Simulation summary

Crystal & Functional & Remark & Thermochemical threshold energy at 0 K [eV] \\
\hline
dissociative ionization of gaseous SiOI into SiI + O⁺ + 2 e⁻ by electron impact & B2GP-PLYP-D3(BJ)//ωB97X-D3(BJ) & not checked against measurements & 19.30 \\
the gas-phase dissociative ionization e⁻ + Si(CH2Ph)F3 → SiF3 + CH2Ph⁺ + 2 e⁻ & B2GP-PLYP-D3(BJ)//ωB97X-D3(BJ) & not checked against measurements & 10.83 \\
dissociative ionization of gaseous MoO2(NH2) to MoO2⁺ + NH2 + 2e⁻ by electron impact & PBE0-D3(BJ)//ωB97X-D3(BJ) & not checked against measurements & 12.81 \\
the gas-phase ion-pair formation e⁻ + SiMe2(OMe) → SiMe2⁺ + OCH3⁻ + e⁻ & ωB97M-V//ωB97X-D3(BJ) & not checked against measurements & 9.87 \\
gas-phase dissociative electron attachment e⁻ + WPhF5 → WF5 + Ph⁻ & B2GP-PLYP-D3(BJ)//ωB97X-D3(BJ) & not checked against measurements & 1.62 \\
the gas-phase dissociative ionization e⁻ + Si(nBu)F3 → SiF3 + nBu⁺ (rearranged) + 2 e⁻ & ωB97M-V//ωB97X-D3(BJ) & not checked against measurements & 11.23 \\
dipolar dissociation (DD) channel e⁻ + NiOF → F⁻ + [NiO]⁺ + e⁻ (gas phase) & ωB97M-V//ωB97X-D3(BJ) & not checked against measurements & 10.25 \\
e + MnI2 → I + MnI+ + 2e (dissociative ionization, gas phase) & ωB97M-V//ωB97X-D3(BJ) & not checked against measurements; includes a large, rough spin-orbit shift & 10.77 \\